DFT results

Within r²SCAN ΔSCF on r²SCAN+rVV10 geometries, an N atom (in C2H6NSb; bonded to 2 C and Sb) of the adsorbed product of the step O-H* + O-Sb(NMe2)2* → (O)2Sb(NMe2)* + HNMe2 (earlier: Sb(NMe2)3 binds at O-H and loses NMe2 as HNMe2) on amorphous SiO₂ bearing 4.1 OH groups per square nanometer (at a coverage of 0.69/nm²) (remark: its lab check passed, but had no case like this; one small patch, and a learned potential made the glass; the surface is metastable, as it has a lower form; the product may have lower forms; less sure, as electrons probably drifted into a level that the hole pulls down) is found to have a core-level N 1s binding energy (from the vacuum level of the adsorbate-free surface, calibrated to one measured line) of 403.86 eV.

Al replacing Si next to Al replacing Si in Si₂N₂O in No. 36 (charge 0, spin 1, about C1 symmetry, nucleus: O with 2 Si at 1.61 to 1.64 Å, 4.54 Å from the atom with the most spin) was studied in HSE06, where its net p spin on the atom (in its PAW sphere) equals 0.021 electrons.

Within r2SCAN, a Ga atom (bonded to 4 O; 3.21 Å from the defect) at an O vacancy holding two H (charge +2; as one H on metal and a hydroxyl; the missing O was bonded to 1 In, 1 Ga and 1 Zn; nearest metals Ga at 1.7 Å, In at 2.3 Å, Zn at 2.4 Å, In at 3.3 Å and Zn at 3.4 Å) in amorphous oxide with a metal composition of In:Ga:Zn = 2:1:2 (remark: not checked against measurements; a learned potential made the glass; without the cell's charged background, about 0.2 eV higher per unit of positive charge; with the core hole its sign may differ) is found to have an initial-state Ga 1s binding-energy shift (relative to its element's mean in the defect-free film) of 0.41 eV and an initial-state Ga 1s binding-energy shift (relative to the same atom without the defect) of 0.09 eV.

Within ωB97M-V//ωB97X-D3(BJ), the gas-phase conversion of MoCl₅ to Mo(CH₃CH₂O)Cl₄ via protonolysis by CH₃CH₂OH with release of HCl (remark: this method missed its lab check on transition metals' reaction enthalpies) is found to have a reaction enthalpy at 298 K of -57.2 kJ/mol, a Gibbs energy of reaction at 100 °C and 1 bar of -48.9 kJ/mol, a Gibbs energy of reaction at 200 °C and 1 bar of -46.1 kJ/mol, a Gibbs energy of reaction at 300 °C and 1 bar of -43.4 kJ/mol and a Gibbs energy of reaction at 400 °C and 1 bar of -40.7 kJ/mol.

Within r²SCAN ΔSCF on r²SCAN+rVV10 geometries, an F atom (bonded to Ti of the surface) of reacted F2 (split into 2 × F (on Ti)) on chlorinated rutile TiO2(110), with 2.6 terminal Cl and 2.6 bridging Cl per nm² (at a coverage of 0.87/nm²) (remark: not checked against measurements; other products may be lower) is found to have a core-level F 1s binding-energy shift (relative to F bonded to F in gaseous F2) of -6.31 eV, an initial-state part of the F 1s shift (relative to F bonded to F in gaseous F2) of -2.45 eV and a final-state (screening) part of the F 1s shift (relative to F bonded to F in gaseous F2) of -3.86 eV.

Within r2SCAN, an O atom (bonded to 3 In; 3.80 Å from the defect) at interstitial H (charge +1; as a hydroxyl; nearest metals Ga at 2.4 Å, In at 2.6 Å, In at 2.8 Å, In at 2.9 Å and Zn at 3.2 Å) in amorphous oxide with a metal composition of In:Ga:Zn = 10:1:1 (remark: such values missed their lab check; a learned potential made the glass; includes a lasting rearrangement of the glass) is found to have a quadrupole coupling C_Q of ¹⁷O of 3.72 MHz and a field-gradient asymmetry η of 0.09.

the reactant complex of the gas-phase ligand exchange Cu(iPr-amd) + BCl3 → CuCl + BCl2N(C(CH3)(NCH(CH3)2))(CH(CH3)2) (singlet; iPr-amd: N,N'-diisopropylacetamidinate) was studied in ωB97X-D3(BJ), where its B-N distance (bond that the reaction forms) equals 3.30 Å and its B-N Mayer bond order (bond that the reaction forms) equals 0.06.

the intermediate in the aqueous oxidation of the Si-P bond of SiH2(OH)-PH2 (a cluster model of phosphorus-doped silicon) by peracetic acid with HF (3 further explicit waters, etchant at 1 mol/L, its parts already together, multistep oxidation; at this point: adduct) was studied in ωB97M-V/SMD//B3LYP-D4, where its Si-P Wiberg bond order (bond to the leaving group) equals 0.95, its intrinsic atomic orbital charge on the central Si equals 0.98 e and its intrinsic atomic orbital charge on the leaving P equals -0.18 e.

Within a collision-limit estimate on r²SCAN-D4//PBE0-D3(BJ), the gas-phase reaction [Sc(OMe)3]2 → 2 Sc(OMe)3 (remark: not checked against measurements) is found to have a log10 of an upper bound on the high-pressure rate constant in s⁻¹ (200 °C) of -7.7, a log10 of an upper bound on the high-pressure rate constant in s⁻¹ (300 °C) of -2.9 and a log10 of an upper bound on the high-pressure rate constant in s⁻¹ (400 °C) of 0.5.

An O atom (bonded to C) of intact adsorbed CO2 on fluorinated monoclinic HfO2(001), with 7.6 bridging F per nm² (coverage 0.95 per nm²) was studied in r²SCAN on r²SCAN+rVV10 geometries (remark: one of several forms of this termination; the surface is metastable, as it has a lower form), where its Bader charge of O (ground state) equals -1.07 e.

Within r2SCAN, a Zn atom (bonded to 4 O; 3.66 Å from the defect) at an O vacancy holding one H (charge +1; as H on metal; the missing O was bonded to 3 In and 1 Zn; nearest metals In at 2.0 Å, Zn at 2.3 Å, In at 2.4 Å, In at 2.5 Å and Zn at 2.8 Å) in amorphous oxide with a metal composition of In:Ga:Zn = 2:1:3 (remark: such values missed their lab check; a learned potential made the glass) is found to have a quadrupole coupling C_Q of ⁶⁷Zn of -17.8 MHz and a field-gradient asymmetry η of 0.85.

Within optB88-vdW//rev-vdW-DF2, the reaction Al(hfac)(CH3)2* → Al(hfac)(CH3)* + CH3* on Rh(100) (hfac: hexafluoroacetylacetonate) (remark: the same calculation in rev-vdW-DF2 missed its lab check) is found to have an activation barrier from the adsorbed reactant of 0.05 eV and an energy of the transition state relative to the gas-phase reactant of -2.62 eV.

Cr replacing Zn in ZnO (charge +1, spin 3/2, about Cs symmetry, nucleus: Zn with 4 O at 1.95 to 2.05 Å, 3.21 Å from the atom with the most spin) was studied in HSE06 (remark: the isotropic part lacks core polarization), where its principal ⁶⁷Zn hyperfine value (smallest in size) equals 1.21 MHz, its principal ⁶⁷Zn hyperfine value (middle in size) equals 1.24 MHz and its principal ⁶⁷Zn hyperfine value (largest in size) equals 1.77 MHz.

Within HSE06, Ti replacing Si next to a N monovacancy in beta-Si₃N₄ in No. 176 (most stable geometry for each charge state) (remark: not checked against measurements) is found to have a transition level above valence band (0/-1) of 2.83 eV, a pressure coefficient of the transition level's height above the valence band (0/-1) of 12 meV/GPa and a pressure coefficient of the transition level's depth below the conduction band (0/-1) of 2 meV/GPa.

Within r²SCAN+rVV10, the antipolar Pbca phase of HfO₂ with Sr substituted on 6.25% of the cation sites and 3.12% of the O sites vacant for charge compensation (epitaxially strained to the (111) plane of the polar phase at 0% biaxial strain, in its own lowest-energy orientation, single Hf₃₀Sr₂O₆₂ SQS) is found to have a volume per cation site of 33.74 Å³ and a mean in-plane stress (positive if tensile) of 2.0 GPa.

Interstitial Cd (Cdᵢ) diffusion in Ta₅N₆ in No. 193 was studied in r2SCAN, where its Bader charge of Cd (in the lowest state) equals 1.17 e, its magnetic moment of Cd (in the lowest state) equals 0 μB, its relaxation volume (in the lowest state) equals 11.7 Å³ and its shortest Cd-N distance (in the lowest state) equals 2.24 Å.